[r2SCAN ΔSCF on r2SCAN+rVV10 geometries] amorphous SiO2 with a surface Si-CH3 density of 4.1 nm⁻², surface O atom (bonded to 2 Si; 2.8 Å below the adsorbate-free surface's top heavy atom) beside reacted RuO4 (turned into CH3O4Ru (with CH3 from the slab, on Si)), 0.69 nm⁻² coverage (remark: its lab check passed, but had no case like this; one small patch, and a learned potential made the glass; other products may be lower): O 1s XPS binding energy referred to the vacuum level of the surface before adsorption and calibrated to a single measured peak = 537.36 eV, O 1s BE shift from the substrate signal = 0.02 eV, initial-state component of the O 1s binding energy shift with respect to the substrate line = -0.11 eV, O 1s XPS shift due to final-state effects, measured from the substrate's own peak = 0.13 eV